Simulation summary

Formula	Symmetry	Case	Theory	Complexity factor at 600 K under 10¹⁹ cm⁻³ electron doping	n-type power factor anisotropy at 600 K (best-axis peak over worst-axis value at the same doping)	Nv*K* (p-type, 10¹⁹ cm⁻³, 600 K)	p-type power factor anisotropy at 600 K (best-axis peak over worst-axis value at the same doping)	two-signed Seebeck coefficient at 600 K [μV K⁻¹]
AuSbTe	C2/c	temperature: 600, doping: 19	DFT (r2SCAN)	6.0	3.0	8.8	3.8	0.0